RbTa(PO4)2 [C2/m]; r²SCAN+rVV10 (remark: without LO-TO splitting); top zone-centre optical mode 1296 cm⁻¹
RbInO₂ [#166]; r²SCAN (remark: without LO-TO splitting); top zone-centre optical mode 479 cm⁻¹
SbPS₄ [#2]; r²SCAN+D4 (remark: without LO-TO splitting); top zone-centre optical mode 589 cm⁻¹
BiThO3(IO3) [Pca21]; r²SCAN+D4 (remark: without LO-TO splitting); top zone-centre optical mode 780 cm⁻¹